Formula	Symmetry	Case	Method	Remark	Density of states N(E) averaged over approximately E$_F$ ± 0.4 eV [states/eV per atom]
cubic Laves phase SrIr$_2$	-	neutral point defect N$_{i}$, 24-atom simulation cell	r2SCAN	-	0.722
LaFe$_4$P$_{12}$	Im-3	point defect Se$_{P}$, site fraction 1/24	PBE	doubtful	0.175